First-principles data

[r²SCAN+SOC] TaNb2 [Cmcm]: V/N = 18.0 Å³ per atom
[r2SCAN] Zr2Cu3Si [R-3m]: V/N = 15.0 Å³ per atom
[BEEF-vdW] ordered In₀.₅Al₀.₅P [P4̄m2, tetragonal], biaxially strained by +0.5% in the (110) plane: V/N = 23.7 Å³ per atom
[PET-OMAD-S (machine-learned potential)] AlGaTe₃ [R3c, rhombohedral]: V/N = 26.9 Å³ per atom
[r2SCAN] Cu₄Mo [I4/m, tetragonal]: V/N = 12.4 Å³ per atom
[PBEsol] zinc-blende AlP [F-43m]: V/N = 20.5 Å³ per atom
[LDA] In₄N₃Sb [Pm, monoclinic]: V/N = 18.8 Å³ per atom
[PBEsol] Zn₂Si₂P₂SbAs [P1, triclinic]: V/N = 21.2 Å³ per atom